DFT results

Formula & Case & Method & Remark & Result \\
\hline
(0001) face of beta-Si$_3$N$_4$ carrying 6.0 NH$_2$ sites and 6.0 NH sites per nm² & band of the antisymmetric Si-N stretch of NH bonded to two Si (2 modes per cell) at the reacting site before the step N-H* + MoF6 → N-MoF5* + HF, 1.5 nm² cell & r2SCAN+rVV10 & such values missed their lab check in r2SCAN+rVV10; other bonds also changed, which the equation doesn't show; less sure, as it couples to atoms that were held & intensity-weighted band center in the harmonic approximation 946 cm⁻¹ \\
4H-SiC & O-for-C substitution neighboring a S-for-C substitution (O$_{\mathrm{C}}$–S$_{\mathrm{C}}$), 4H polytype, charge 0, C1 symmetry, local vibrational mode: the only one, an asymmetric Si-O-Si stretch & HSE06 at r2SCAN's lattice & the structure may be metastable in r2SCAN & ω$_{harm}$ 1036 cm⁻¹ \\